{"compound": "amorphous indium gallium zinc oxide with an atomic ratio of In:Ga:Zn = 4:2:3", "system": "O atom (bonded to 2 In, 1 Ga and 1 Zn; 2.67 Å from the defect) at interstitial H (charge -1; as H on metal; nearest metals In at 1.8 Å, In at 2.2 Å, Zn at 2.4 Å, In at 2.5 Å and In at 3.1 Å)", "method": "LAK on r2SCAN geometries", "remark": "such values missed their lab check; a learned potential made the glass; usually not the lowest form at this charge", "quadrupole coupling C_Q of ¹⁷O [MHz]": -2.58}
{"compound": "amorphous InGaZnO4", "system": "O atom (of a hydroxyl; neighbours Ga at 2.02 Å (which has 5 O), Zn at 2.02 Å (5 O), Ga at 2.08 Å (5 O); H at 0.970 Å; 0.97 Å from the defect) at interstitial H (charge +1; as a hydroxyl; nearest metals Ga at 2.4 Å, Ga at 2.7 Å, Zn at 2.7 Å, Ga at 2.8 Å and Ga at 3.2 Å)", "method": "r2SCAN meta-GGA", "remark": "such values missed their lab check; a learned potential made the glass; includes a lasting rearrangement of the glass", "quadrupole coupling C_Q of ¹⁷O [MHz]": -6.32, "field-gradient asymmetry η": 0.10}
{"compound": "amorphous indium gallium zinc oxide with an atomic ratio of In:Ga:Zn = 5:1:6", "system": "O atom (bonded to 3 In and 1 Zn; 3.55 Å from the defect) at an O vacancy (charge +2; the missing O was bonded to 2 In and 1 Zn; nearest metals Zn at 2.1 Å, In at 2.4 Å, In at 2.4 Å, Zn at 3.0 Å and In at 3.3 Å)", "method": "r2SCAN meta-GGA", "remark": "such values missed their lab check; a learned potential made the glass; includes a lasting rearrangement of the glass", "quadrupole coupling C_Q of ¹⁷O [MHz]": -2.03, "field-gradient asymmetry η": 0.79}
{"compound": "amorphous indium gallium zinc oxide with an atomic ratio of In:Ga:Zn = 1:4:1", "system": "O atom (bonded to 3 Ga and 1 Zn; 2.67 Å from the defect) at interstitial H (charge +1; as a hydroxyl; nearest metals Ga at 2.3 Å, Zn at 2.5 Å, Ga at 2.5 Å, Ga at 2.5 Å and Zn at 2.8 Å)", "method": "r2SCAN meta-GGA", "remark": "such values missed their lab check; a learned potential made the glass", "quadrupole coupling C_Q of ¹⁷O [MHz]": 2.10, "field-gradient asymmetry η": 0.19}
{"compound": "amorphous indium gallium zinc oxide with an atomic ratio of In:Ga:Zn = 2:1:1", "system": "O atom (bonded to 2 In, 1 Ga and 1 Zn; 2.96 Å from the defect) at interstitial H (charge +1; as a hydroxyl; nearest metals In at 2.6 Å, Ga at 2.6 Å, In at 2.7 Å, Ga at 2.8 Å and In at 2.8 Å)", "method": "HSE06 on r2SCAN geometries", "remark": "such values missed their lab check; a learned potential made the glass", "quadrupole coupling C_Q of ¹⁷O [MHz]": 2.88}
{"compound": "amorphous indium gallium zinc oxide with an atomic ratio of In:Ga:Zn = 1:1:4", "system": "O atom (bonded to 3 In and 1 Zn; 3.36 Å from the defect) at an O vacancy (charge 0; the missing O was bonded to 2 In and 2 Zn; nearest metals In at 1.8 Å, In at 2.2 Å, Zn at 2.4 Å, Zn at 3.0 Å and Zn at 3.4 Å)", "method": "HSE06 on r2SCAN geometries", "remark": "such values missed their lab check; a learned potential made the glass; it may ionize in a larger cell", "quadrupole coupling C_Q of ¹⁷O [MHz]": -2.59}
{"compound": "amorphous ternary oxide containing indium and gallium in a mole ratio of 1 to 1", "system": "O atom (bonded to 1 In and 2 Ga; 3.32 Å from the defect) at interstitial H (charge +1; as a hydroxyl; nearest metals In at 2.7 Å, In at 2.7 Å, Ga at 2.8 Å, In at 2.8 Å and In at 2.9 Å)", "method": "r2SCAN meta-GGA", "remark": "such values missed their lab check; a learned potential made the glass; includes a lasting rearrangement of the glass", "quadrupole coupling C_Q of ¹⁷O [MHz]": 4.48, "field-gradient asymmetry η": 0.42}
{"compound": "amorphous ternary oxide containing indium and zinc in a mole ratio of 1 to 5", "system": "O atom (bonded to 1 In and 3 Zn at 2.00 to 2.18 Å), defect-free, quenched sample 1", "method": "HSE06 on r2SCAN geometries", "remark": "such values missed their lab check; a learned potential made the glass", "quadrupole coupling C_Q of ¹⁷O [MHz]": 6.09}